| Compound | Space group | System | Functional | Remark | Result |
|---|---|---|---|---|---|
| Au2SnBi | - | (001) film, ~8 Å thick ({10-10} of the parent hexagonal lattice) | LDA | - | N(E) within ~0.2 eV of E_F 0.488 states/eV per atom |
| RhNiSi4 | R-3m | - | PBEsol | - | N(E) within ~0.2 eV of E_F 0.189 states/eV per atom; isotropic shear modulus μ (Hill approximation) 49.60 GPa; E_VRH 135.6 GPa; C11 241.3 GPa; C12 131.3 GPa; C13 127.1 GPa |
| MgAl2B6(10-10) surface | P6/mmm, #191 | t_film = 9.1 Å | HSE06 | - | N(E) within ~0.2 eV of E_F 0.159 states/eV per atom |
| PtNiF2(11-20) surface | R-3m, #166 | t_film = 7.0 Å | PBEsol+SOC | doubtful: a missing or small moment may come from starting with too little spin, or none | N(E) within ~0.2 eV of E_F 0.984 states/eV per atom |